{"compound": "Cu2Na2Te4Zr", "space_group": "No. 12", "method": "SevenNet-0 (machine-learned potential)", "formation energy [eV per atom]": -0.69}
{"compound": "Cd2SeTe", "space_group": "Pmmn", "method": "SCAN", "remark": "doubtful: it includes the strain energy of another functional's geometry", "formation energy [eV per atom]": -0.41}
{"compound": "A15 GaV3", "method": "GAM", "formation energy [eV per atom]": -0.26}
{"compound": "Br4Fr5H", "space_group": "No. 87", "method": "PET-MAD-S 1.6 (machine-learned potential)", "formation energy [eV per atom]": -1.57}
{"compound": "MgNi4Sc", "space_group": "No. 216", "method": "PBEsol", "formation energy [eV per atom]": -0.43}
{"compound": "N3YZr2", "space_group": "No. 164", "method": "HSE06", "formation energy [eV per atom]": -1.86}
{"compound": "GaLa4Mg2N2Tl", "space_group": "No. 139", "method": "PET-OMat-S (machine-learned potential)", "formation energy [eV per atom]": -0.74}
{"compound": "CdS2Se2Zn3", "space_group": "No. 38", "method": "OFR2", "formation energy [eV per atom]": -0.77}
{"compound": "Al2As3In2N", "space_group": "No. 38", "method": "HSE06", "formation energy [eV per atom]": -0.33}
{"compound": "LaO2TeY", "space_group": "No. 107", "method": "LDA", "formation energy [eV per atom]": -3.26}
{"compound": "F3HLa4Se2Te2", "space_group": "No. 8", "method": "HSE06", "formation energy [eV per atom]": -2.72}
{"compound": "BeHg2Se5Zn2", "space_group": "No. 119", "method": "PBEsol", "formation energy [eV per atom]": -0.46}